Calculated properties

r2SCAN+U predicts that WNa3F7 [No. 8] has a mean Bader charge (Na) of 0.91 e, a mean Bader charge (W) of 2.73 e and a mean Bader charge (F) of -0.78 e.
DFT (r2SCAN) predicts that InAg2Sr4 [No. 166] has a mean Bader charge (Sr) of 1.23 e, a mean Bader charge (Ag) of -1.68 e and a mean Bader charge (In) of -1.57 e.
DFT (r2SCAN) gives Zr3N2S [No. 194] a mean Bader charge (Zr) of 1.82 e, a mean Bader charge (N) of -1.97 e and a mean Bader charge (S) of -1.51 e.
r2SCAN+rVV10 gives PdKRbAs [No. 40] a mean Bader charge (Rb) of 0.71 e, a mean Bader charge (K) of 0.75 e, a mean Bader charge (Pd) of -0.47 e and a mean Bader charge (As) of -0.98 e.
r2SCAN+rVV10 predicts that Pt2VSe3 [P21/m] has a mean Bader charge (Pt) of -0.26 e, a mean Bader charge (V) of 1.38 e and a mean Bader charge (Se) of -0.29 e.
DFT (r2SCAN) gives ZrNi4In [F-43m] a mean Bader charge (Zr) of 1.59 e, a mean Bader charge (Ni) of -0.46 e and a mean Bader charge (In) of 0.26 e.
DFT (r2SCAN) predicts that Sn2Ga2In7 [No. 12] has a mean Bader charge (In) of 0.05 e, a mean Bader charge (Ga) of -0.11 e and a mean Bader charge (Sn) of -0.05 e.
DFT (r2SCAN) gives BaCu2Ge [Pmmn] a mean Bader charge (Ba) of 1.18 e, a mean Bader charge (Cu) of -0.23 e and a mean Bader charge (Ge) of -0.72 e.
DFT (r2SCAN) predicts that PtRuTi2 [No. 123] has a mean Bader charge (Ti) of 1.48 e, a mean Bader charge (Ru) of -1.33 e and a mean Bader charge (Pt) of -1.64 e.
DFT (r2SCAN) predicts that SrAg6Al4 [P-6m2] has a mean Bader charge (Sr) of 1.39 e, a mean Bader charge (Ag) of -0.85 e and a mean Bader charge (Al) of 0.93 e.
DFT (r2SCAN) gives PtBa2RbO4 [No. 139] a mean Bader charge (Rb) of 0.79 e, a mean Bader charge (Ba) of 1.56 e, a mean Bader charge (Pt) of 0.96 e and a mean Bader charge (O) of -1.22 e.
DFT (r2SCAN) predicts that BaRhP2O8 [No. 12] has a mean Bader charge (Ba) of 1.72 e, a mean Bader charge (Rh) of 1.79 e, a mean Bader charge (P) of 3.86 e and a mean Bader charge (O) of -1.40 e.
DFT (r2SCAN) predicts that Al2GeO6H2 [No. 15] has a mean Bader charge (Al) of 2.60 e, a mean Bader charge (Ge) of 2.51 e, a mean Bader charge (O) of -1.49 e and a mean Bader charge (H) of 0.62 e.
DFT (r2SCAN) gives Sr2AlSn2 [Ibam] a mean Bader charge (Sr) of 1.36 e, a mean Bader charge (Al) of 0.90 e and a mean Bader charge (Sn) of -1.81 e.
DFT (r2SCAN) predicts that In5Bi3S12 [No. 12] has a mean Bader charge (Bi) of 1.37 e, a mean Bader charge (In) of 1.44 e and a mean Bader charge (S) of -0.94 e.
DFT (r2SCAN) predicts that AlGa2ZnY [No. 119] has a mean Bader charge (Y) of 1.61 e, a mean Bader charge (Zn) of -0.22 e, a mean Bader charge (Ga) of -1.35 e and a mean Bader charge (Al) of 1.30 e.
r2SCAN+U+rVV10 predicts that Mn4Co2CaO12 [No. 5] has a mean Bader charge (Ca) of 1.65 e, a mean Bader charge (Co) of 1.49 e, a mean Bader charge (Mn) of 1.98 e and a mean Bader charge (O) of -1.05 e.
DFT (r2SCAN) predicts that Al6AuSr [No. 123] has a mean Bader charge (Sr) of 1.31 e, a mean Bader charge (Au) of -3.61 e and a mean Bader charge (Al) of 0.38 e.
r2SCAN+U predicts that SrMo3O14P2 [No. 11] has a mean Bader charge (Sr) of 1.73 e, a mean Bader charge (Mo) of 2.74 e, a mean Bader charge (P) of 3.90 e and a mean Bader charge (O) of -1.27 e.
DFT (r2SCAN) predicts that FeNaK2H6 [No. 15] has a mean Bader charge (K) of 0.79 e, a mean Bader charge (Na) of 0.84 e, a mean Bader charge (Fe) of 0.76 e and a mean Bader charge (H) of -0.53 e.
DFT (r2SCAN) predicts that BiAu2Cu2 [No. 127] has a mean Bader charge (Cu) of 0.25 e, a mean Bader charge (Au) of -0.50 e and a mean Bader charge (Bi) of 0.49 e.
DFT (r2SCAN) gives Al2Fe7Y3 [No. 166] a mean Bader charge (Y) of 1.50 e, a mean Bader charge (Fe) of -0.79 e and a mean Bader charge (Al) of 0.53 e.
DFT (r2SCAN) predicts that Ga2Y5 [No. 15] has a mean Bader charge (Y) of 1.10 e and a mean Bader charge (Ga) of -2.75 e.
DFT (r2SCAN) gives Sn2Pd3Rh [No. 26] a mean Bader charge (Rh) of -0.43 e, a mean Bader charge (Pd) of -0.38 e and a mean Bader charge (Sn) of 0.79 e.
DFT (r2SCAN) gives Ca2PbF8 [C2/m] a mean Bader charge (Ca) of 1.71 e, a mean Bader charge (Pb) of 2.54 e and a mean Bader charge (F) of -0.75 e.
DFT (r2SCAN) predicts that Sr2MgAu3Zn4 [P-4m2] has a mean Bader charge (Sr) of 1.41 e, a mean Bader charge (Mg) of 1.43 e, a mean Bader charge (Au) of -1.28 e and a mean Bader charge (Zn) of -0.10 e.
DFT (r2SCAN) gives PtRh14Co [No. 38] a mean Bader charge (Co) of 0.55 e, a mean Bader charge (Rh) of -0.01 e and a mean Bader charge (Pt) of -0.41 e.
r2SCAN+U gives Rh2NiSr3O9 [No. 164] a mean Bader charge (Sr) of 1.65 e, a mean Bader charge (Ni) of 1.43 e, a mean Bader charge (Rh) of 1.83 e and a mean Bader charge (O) of -1.11 e.
DFT (r2SCAN) predicts that PdAg3F6 [No. 14] has a mean Bader charge (Ag) of 0.83 e, a mean Bader charge (Pd) of 1.53 e and a mean Bader charge (F) of -0.67 e.
r2SCAN+rVV10 predicts that SnHg2Se4 [No. 82] has a mean Bader charge (Hg) of 0.40 e, a mean Bader charge (Sn) of 1.25 e and a mean Bader charge (Se) of -0.51 e.
r2SCAN+rVV10 predicts that InPS4 [No. 2] has a mean Bader charge (In) of 1.46 e, a mean Bader charge (P) of 1.50 e and a mean Bader charge (S) of -0.74 e.
r2SCAN+rVV10 predicts that AgNa2Sb [No. 63] has a mean Bader charge (Na) of 0.81 e, a mean Bader charge (Ag) of -0.37 e and a mean Bader charge (Sb) of -1.26 e.